DFT results

1. β-Si3N4, Si vacancy defect (Vac_{Si}), charge 0, spin 1, about Cs symmetry, nucleus: N with 3 Si at 1.77 Å, 3.14 Å from the atom with the most spin: PBEsol on HSE06 geometries isotropic part of the nitrogen-14 hyperfine tensor 1.08 MHz, b(¹⁴N) in A∥ = a + 2b 1.19 MHz, ¹⁴N NQCC -2.26 MHz, integrated spin magnetization in the atom's Voronoi volume 0.046 electrons